Calculated properties

r²SCAN+rVV10 on r²SCAN geometries predicts that one impact of a neutral 6.8 eV Xe atom on bare Pt(111) (incident at 30° from the normal, on a line that passes 0.39 Å from Pt at the top and 0.99 Å from Pt 2.3 Å below the top, slab at 0 K, at the moment of the greatest force on the projectile) (remark: not checked against measurements; one trajectory, not a mean) has a P.E. w.r.t. the resting slab and a non-interacting projectile of 3.96 eV.
PBEsol on r²SCAN geometries gives one impact of a neutral 25 eV Ar atom on Si(100)-(2×1):Cl with one Cl per dimer Si atom (incident along the normal, aimed at a point 0.1 Å from the middle of the widest gap between the top atoms, on a line that passes 1.90 Å from Si 1.2 Å below the top and 0.15 Å from Si 2.5 Å below the top, slab at 0 K, at the moment of the greatest force on the projectile) (remark: not checked against measurements; one trajectory, not a mean) a P.E. w.r.t. the resting slab and a non-interacting projectile of 12.91 eV.
PBEsol on r²SCAN geometries gives one impact of a neutral 25 eV Cl atom on uncovered (1̄11) face of HfO₂ in the monoclinic phase (incident along the normal, on a line that passes 0.80 Å from O 1.2 Å below the top and 1.59 Å from Hf 1.2 Å below the top, slab at 0 K, at the moment of the greatest force on the projectile) (remark: not checked against measurements; one trajectory, not a mean) a P.E. w.r.t. the resting slab and a non-interacting projectile of 11.60 eV.
r2SCAN meta-GGA gives one impact of a neutral 35 eV Ar atom on bare W(110) slab (perpendicular incidence, nominal impact point 0.1 Å from the topmost W, incidence axis 0.10 Å from W in the top layer and 1.48 Å from W 2.1 Å below that layer, T_s = 0 K, evaluated at the projectile's force maximum) (remark: not checked against measurements; one trajectory, not a mean) a P.E. w.r.t. the resting slab and a non-interacting projectile of 29.46 eV.
r²SCAN+rVV10 on r²SCAN geometries gives one impact of a neutral 25 eV F atom on bare Mo(110) slab (perpendicular incidence, nominal impact point 0.1 Å from the topmost Mo, incidence axis 0.10 Å from Mo in the top layer and 1.47 Å from Mo 2.1 Å below that layer, T_s = 0 K, evaluated at the projectile's force maximum) (remark: not checked against measurements; one trajectory, not a mean) a P.E. w.r.t. the resting slab and a non-interacting projectile of 20.77 eV.
PBEsol on r²SCAN geometries predicts that one impact of a neutral 35 eV Ar atom on free sheet of graphene (incident along the normal, aimed at a point 0.1 Å from the middle of the widest gap between the top atoms, on a line that passes 1.32 Å from C at the top and 1.36 Å from C at the top, slab at 0 K, at the moment of the greatest force on the projectile) (remark: not checked against measurements; one trajectory, not a mean) has a P.E. w.r.t. the resting slab and a non-interacting projectile of 17.60 eV.
r²SCAN+rVV10 on r²SCAN geometries gives one impact of a neutral 35 eV Ar atom on bare Ru(0001) slab (incident along the normal, aimed at a point 0.1 Å from the middle of the widest gap between the top atoms, on a line that passes 1.46 Å from Ru at the top and 1.58 Å from Ru at the top, slab at 0 K, at the moment of the greatest force on the projectile) (remark: not checked against measurements; one trajectory, not a mean) a P.E. w.r.t. the resting slab and a non-interacting projectile of 18.19 eV.
RPBE on r²SCAN geometries predicts that one impact of a neutral 25 eV H atom on rearranged form of amorphous SiO2 with F (incident along the normal, aimed at a point 0.1 Å from the highest Si atom, on a line that passes 0.89 Å from F 0.8 Å above the top and 0.10 Å from Si 0.4 Å below the top, slab at 0 K, at the moment of the greatest force on the projectile) (remark: not checked against measurements; one trajectory, not a mean; a learned potential made the glass) has a P.E. w.r.t. the resting slab and a non-interacting projectile of 18.85 eV.
r²SCAN+rVV10 on r²SCAN geometries gives one impact of a neutral 25 eV H atom on monolayer of MoS2 (incident along the normal, aimed at a point 0.1 Å from the highest Mo atom, on a line that passes 1.77 Å from S at the top and 1.80 Å from S at the top, slab at 0 K, at the moment of the greatest force on the projectile) (remark: not checked against measurements; one trajectory, not a mean) a P.E. w.r.t. the resting slab and a non-interacting projectile of 24.49 eV.